Simulation summary

r²SCAN on HSE06 geometries predicts that Cu on Si's site in 3C-SiC (space group F-43m) (3C polytype, charge -2, spin 1/2, about C1 symmetry, nucleus: C with 3 Si at 1.81 to 1.83 Å and 1 Cu at 2.02 Å, 2.02 Å from the atom with the most spin) (remark: in a test radical the isotropic part was over 25% off the all-electron value) has an isotropic ¹³C hyperfine coupling a of 29.1 MHz and an axial ¹³C hyperfine coupling b (A∥ = a + 2b) of 12.2 MHz.
hybrid DFT (HSE06) predicts that a substitutional Cr dopant in cubic diamond (carbon) (charge -1, spin 1/2, about D2d symmetry, nucleus: C with 3 C at 1.50 Å and 1 Cr at 1.78 Å, 1.78 Å from the atom with the most spin, mean of 4 alike) has an isotropic ¹³C hyperfine coupling a of -17.5 MHz, an axial ¹³C hyperfine coupling b (A∥ = a + 2b) of 0.55 MHz, a net spin on the atom (in its Voronoi cell) of -0.007 electrons, a net s spin on the atom (in its PAW sphere) of -0.003 electrons and a net p spin on the atom (in its PAW sphere) of -0.019 electrons.